In atom dissolved interstitially in amorphous Ru70Ta30, largest-void insertion with ionic relaxation, mean of the per-site values; r2SCAN meta-GGA (remark: a learned potential made the glass); atoms-in-molecules (AIM) charge on In at the saddle of the easiest diffusion jump: 0.34 e; V_B(In) at the TS of the lowest-E_a hop: 15.9 Å³; In magmom at the transition state of the easiest hop: 0 Bohr magnetons; closest-atom distance from In at the transition state of the lowest-barrier diffusion hop: 2.60 Å
the reaction 29 NiSi(s) + Ni(EtCp)2(g) → 15 Ni2Si(s) + 14 SiC(s) + 9 H2(g); optB88-vdW//rev-vdW-DF2 (remark: this method missed its lab check, putting depositions too far uphill); reaction energy (electronic): -5.09 eV; ΔG_rxn (200 °C, each gas at 1 bar): -10.76 eV; ΔG_rxn (300 °C, each gas at 1 bar): -11.56 eV; ΔG_rxn (400 °C, each gas at 1 bar): -12.34 eV
Co on Hf's site in free-standing monolayer 1T-HfSe2; dielectric-dependent range-separated hybrid r2SCAN (remark: depends on the cell's size; such values missed their lab check); ε(0/−) − E_v: 0.37 eV; E_c − ε(0/−): 1.69 eV; position of the 0/-1 defect transition level relative to E_vac: -6.12 eV
O vacancy near the interface of orthorhombic Hf0.5Zr0.5O2(100) on amorphous SiO2, 1.8 Å into the amorphous SiO2 from interface 1, total charge 0, reaction: Si-Si + HF → Si-F + H-Si; RPBE + transition-state theory with a kT/h prefactor (remark: one path at one site in one model; an end point may not be fully relaxed; may include a change elsewhere in the stack; the path dips below its end; the products have a lower arrangement; not checked against measurements); log10 of the ZPE-corrected reverse rate constant in s⁻¹ at 125 °C: -1.0; log10 of the ZPE-corrected reverse rate constant in s⁻¹ at 400 °C: 4.9
AlF3/α-AlF3(01-12) with one AlF3 unit added, reaction Al(OiPr)3* → Al(OiPr)3(g) at the added Al atom (originally bonded to 5 F), 1.92 nm^2 surface supercell; RPBE//r2SCAN+rVV10 (remark: not checked against measurements); desorption energy of the volatile etch product: 1.34 eV
CNTi2 (I41/amd), O_i center, most stable site, O takes a site of N and pushes that atom out, O next to 6 Ti and 1 C, one N atom moved from its own site to a site of C, host C displaced off the lattice sites, O taken from H2O with release of H2; RPBE on rescaled r2SCAN geometries (remark: not checked against measurements; the lowest interstitial has a host atom off its site, which may take a high barrier to reach; in the undisturbed crystal it would dissolve less, bind to vacancies much more strongly and perhaps move faster); E_sol (no ZPE): 3.23 eV; energy of solution corrected for zero-point vibrations using r2SCAN frequencies: 3.01 eV
Si0.5Ge0.5(100)-(2×1):H surface with one H bonded to each dimer atom, one impact of a neutral 25 eV Ar atom, 0° incidence (along the normal), aimed 0.1 Å from the top Si atom, passing an H 1.4 Å above the top at 0.50 Å and an Si at the top at 0.10 Å, slab temperature 0 K; r2SCAN molecular dynamics (remark: one trajectory, not a mean); maximum H recoil energy in the slab: 2.41 eV
4H-CSi, B_Si-Al_Si associate, 4H polytype, charge -1, spin 1/2, on the hexagonal site of Si and the quasi-cubic site of Si, about Cs symmetry, nucleus: C with 4 Si at 1.88 to 1.89 Å, 2.95 Å from the atom with the most spin; HSE06 hybrid DFT; isotropic ¹³C hyperfine coupling constant: 13.5 MHz; ¹³C anisotropic hyperfine parameter b (A∥ = a + 2b): 4.01 MHz; site spin magnetisation (Voronoi-cell integration): 0.036 electrons; net s-electron spin within the atom's projector augmented-wave sphere: 0.003 electrons; p-orbital spin population in the atom's PAW sphere: 0.021 electrons
the transition state of the gas-phase ligand exchange MoOCl4 + GeH4 → MoH(O)Cl3 + GeH3Cl, singlet path; ωB97X-D3(BJ); Mo-Cl distance (breaking bond): 2.57 Å; Mayer bond order of the scissile molybdenum–chlorine bond: 0.63; Ge-H distance (breaking bond): 1.74 Å; Mayer bond order of the scissile germanium–hydrogen bond: 0.35; forming Mo–H bond length: 1.77 Å; Mayer bond order (MBO) of the Mo–H bond being formed: 0.53
AlN(10-10) fully covered with Al-NH2 and N-H groups (one NH2 per top Al, one H per top N), N atom (in CH6AlN2; bonded to H, N and Al; accepting 2 H bonds from N, donating an H bond to N) of the adsorbed product of the step N-AlMe2* + N2H4 → N-AlMe(NHNH2)* + CH4 (earlier: AlMe3 monomer binds at N-H and loses Me as CH4), θ = 1.08 nm⁻²; HSE06 ΔSCF on r2SCAN+rVV10 geometries (remark: not checked against measurements; the product may have lower forms); N 1s XPS chemical shift referenced to the N atom bonded to N and 2 H in the free N2H4 molecule: -3.65 eV
amorphous Ga2O3, O atom (bonded to 3 Ga; 2.67 Å from the defect) at an O vacancy holding one H (charge +1; as H on metal; the missing O was bonded to 3 Ga; nearest metals Ga at 2.0 Å, Ga at 2.0 Å, Ga at 2.2 Å, Ga at 3.1 Å and Ga at 3.3 Å); LAK on r2SCAN geometries (remark: such values missed their lab check; a learned potential made the glass); ¹⁷O quadrupole coupling C_Q (eQV_zz/h): 4.29 MHz
a-In–Ga–Zn–O with cation ratio In:Ga:Zn = 3:1:1, In atom (bonded to 5 O and 1 H; to 6 O without the defect; 2.32 Å from the defect) at an O vacancy holding one H (charge +1; as H on metal; the missing O was bonded to 2 In, 1 Ga and 1 Zn; nearest metals Ga at 1.8 Å, Zn at 2.3 Å, In at 2.6 Å, In at 2.9 Å and In at 3.1 Å); r2SCAN meta-GGA (remark: such values missed their lab check, which had only other elements; a learned potential made the glass); ¹¹⁵In quadrupolar coupling constant C_Q: -262 MHz; electric-field-gradient (EFG) asymmetry η: 0.62